Computed values

r²SCAN gives MgSrGe in Pnma (elements: metals) an energy cost of the most favourable interchange of two atoms of different species of 1.61 eV.